Within rev-vdW-DF2, atomic Mo adsorbed on Si-terminated hexagonal MoSi2(10-11) (remark: this method missed its lab check) is found to have a formation energy (against Mo(s)) of 1.06 eV.

Within harmonic transition-state theory on optB88-vdW//rev-vdW-DF2, CH2NCH* → CH2NC* + H* on the N-terminated ε-TaN(10-11) surface (remark: the same calculation in rev-vdW-DF2 missed its lab check on barriers; the barrier may be too low, as DFT didn't follow the whole path) is found to have a log10 of the forward rate constant in s⁻¹ (200 °C) of 1.6, a log10 of the forward rate constant in s⁻¹ (300 °C) of 3.6, a log10 of the forward rate constant in s⁻¹ (400 °C) of 5.1 and a log10 of the backward rate constant in s⁻¹ (300 °C, per site at unit coverages) of 4.4.

Within transition-state theory on r2SCAN+rVV10, the reaction pyrrole → C4H4N* + H* (by C-H scission) on bare Mo(110) (1.12 nm² cell, gas at 10 Pa) (remark: this method missed its lab check on sticking probabilities) is found to have a Arrhenius activation energy of the reaction from the adsorbed state (250 °C) of 0.74 eV, a log10 of the prefactor of the reaction from the adsorbed state in s⁻¹ (250 °C) of 13.6, a log10 of the rate constant of the reaction from the adsorbed state in s⁻¹ (250 °C) of 6.5, a log10 of the reverse rate constant in s⁻¹ (250 °C) of 2.9 and a log10 of the reaction probability per collision (250 °C) of 0.0.

a cubic-derived (Fm-3m) HfO2 (110) film with 8 layers of metal ions and vacuum on both sides (with 2 H2O taken up on each face per 36 Å² cell) was studied in PBEsol on r2SCAN+rVV10 geometries (remark: not checked against measurements; the film left that phase as it relaxed, and what it became depends on the search), where its excess energy per surface area (mean of both faces, relative to the crystal and free H2O at 0 K) equals -0.408 J/m² and its energy relative to the bulk monoclinic (P21/c) phase and free H2O at 0 K equals 89.0 meV per cation.

Within ωB97X-D3(BJ), gaseous SnCl3(OCH2CF3)⁻ (doublet, anion of: trichloro(2,2,2-trifluoroethoxo)tin) is found to have a Hirshfeld charge on the Sn atom of 0.41 e, a least positive Hirshfeld charge on one Cl atom of -0.35 e, a most positive Hirshfeld charge on one Cl atom of -0.30 e, a Hirshfeld charge on the 2,2,2-trifluoroethoxo ligand of -0.42 e, a Hirshfeld spin population on the Sn atom of 0.45 and a lowest Hirshfeld spin population on one Cl atom of 0.09.

Within HISS + transition-state theory with r2SCAN prefactors, amorphous indium gallium zinc oxide (In:Ga:Zn = 5:1:6 in atomic ratio) with interstitial hydrogen (mean over samples) (remark: a learned potential made the glass; the activation energy is too high, to judge by measurements) is found to have a log10 of the defect's diffusivity in cm²/s (charge +1, at 100 °C) of -16.8, a log10 of the defect's diffusivity in cm²/s (charge +1, at 200 °C) of -13.5, a log10 of the defect's diffusivity in cm²/s (charge +1, at 300 °C) of -11.4 and a log10 of the defect's diffusivity in cm²/s (charge +1, at 400 °C) of -9.9.

the gas-phase reaction InMe2(dmp) + NH3 → InMe(NH2)(dmp) + CH4 (dmp: 3-dimethylaminopropyl) was studied in transition-state theory on CCSD(T)//PBE0-D3(BJ) (remark: not checked against measurements; the barrier from the reactants' complex may be much higher), where its log10 of the rate per molecule in s⁻¹ under 100 Pa of the co-reactant (200 °C) equals -9.3, its log10 of the rate per molecule in s⁻¹ under 100 Pa of the co-reactant (300 °C) equals -7.2 and its log10 of the rate per molecule in s⁻¹ under 100 Pa of the co-reactant (400 °C) equals -5.8.

(cyclopentadienyl)indium adsorbed on non-crystalline Al2O3 with 7.2 surface OH groups per square nanometer (1.11 nm² cell) was studied in ωB97M-V//r2SCAN+rVV10 (remark: not checked against measurements; one patch of a glass that a learned potential made; the adsorbed molecule has a nearly broken bond; the slab has a lower form), where its molecular adsorption energy (negative if bound) equals -1.01 eV.

One impact of a neutral 15 eV Ar atom on rearranged form of amorphous SiO2 with F (incident along the normal, aimed at a point 0.1 Å from the highest Si atom, on a line that passes 0.89 Å from F 0.8 Å above the top and 0.10 Å from Si 0.4 Å below the top, slab at 0 K) was studied in r2SCAN molecular dynamics (remark: the total energy wasn't well conserved; one trajectory, not a mean; a learned potential made the glass), where its kinetic energy of the atoms that stay (at the run's end, after 310 fs) equals 5.55 eV, its gain in potential energy (at the run's end, after 310 fs) equals 5.24 eV and its energy carried off by the damping that stands for the surrounding solid (at the run's end, after 310 fs) equals 2.95 eV.

Within PBEsol on HSE06 geometries, a substitutional Mg impurity at the Si site next to a missing N atom in beta-Si3N4 (charge -2, spin 1/2, on the N site with 3 Si at a mean 1.73 Å, about Cs symmetry, nucleus: N with 2 Si at 1.66 Å and 1 Mg at 2.00 Å, 3.05 Å from the atom with the most spin) (remark: the sign means little, as η is near 1) is found to have a quadrupole coupling eQVzz/h of ¹⁴N of -1.47 MHz.

Within optB88-vdW//r2SCAN+rVV10, the reaction RuO4 → RuO4* (between the inhibitors) at a full inhibitor layer of 1,2,4-triazole (bound by triazole → C2H2N3* + ½ H2; 5.4 per nm²) on Cu(111) (clean surface) (1.48 nm² cell) (remark: not checked against measurements; a structure isn't fully relaxed; the inhibitors move aside, over an unknown barrier) is found to have a reaction energy (from the separated reactants to the adsorbed products) of -1.35 eV.

An O atom (of a hydroxyl; neighbours In at 2.12 Å (which has 6 O), In at 2.31 Å (6 O); H at 0.967 Å; 0.97 Å from the defect) at interstitial H (charge +1; as a hydroxyl; nearest metals In at 2.7 Å, Ga at 2.9 Å, In at 2.9 Å, Ga at 3.2 Å and Ga at 3.3 Å) in amorphous In-Ga-Zn oxide (In:Ga:Zn = 1:2:1) was studied in r2SCAN with half a core hole (remark: such values missed their lab check; a learned potential made the glass; includes a lasting rearrangement of the glass), where its shift of the onset of the O K-edge absorption (relative to the same atom without the defect) equals 2.05 eV and its shift of the centroid of the O K-edge absorption (relative to the same atom without the defect) equals 0.86 eV.